First-principles data

* LuCu2 (Imma): r2SCAN + Boltzmann transport (remark: this method missed its lab check) a-axis phonon-limited resistivity at 373 K 16.5 μΩ-cm, ρ_ph along the b axis at 373 K 26.9 μΩ-cm, ρ_c(373 K), phonon-limited 33.6 μΩ-cm, direction-averaged phonon-limited resistivity at 373 K 23.5 μΩ-cm
* Nb5B6 (Cmmm), cell chosen so that a < b: PBEsol + Boltzmann transport (remark: the same calculation in r2SCAN missed its lab check) a-axis phonon-limited resistivity at 373 K 13.7 μΩ-cm, ρ_ph along the b axis at 373 K 15.4 μΩ-cm, ρ_c(373 K), phonon-limited 17.3 μΩ-cm, direction-averaged phonon-limited resistivity at 373 K 15.3 μΩ-cm
* YCoSi2 (Cmcm): r2SCAN+SOC + Boltzmann transport (remark: the same calculation in r2SCAN missed its lab check) a-axis phonon-limited resistivity at 373 K 27.2 μΩ-cm, ρ_ph along the b axis at 373 K 96.3 μΩ-cm, ρ_c(373 K), phonon-limited 20.7 μΩ-cm, direction-averaged phonon-limited resistivity at 373 K 31.4 μΩ-cm